{"compound": "Na3AgCl4", "space_group": "Pm-3m", "method": "G0W0 with the Bethe-Salpeter equation (from r2SCAN)", "remark": "estimated for the indirect exciton, with the direct one at 5.03 eV", "calculated optical gap E_opt from G_0W_0 plus the Bethe-Salpeter equation [eV]": 2.80}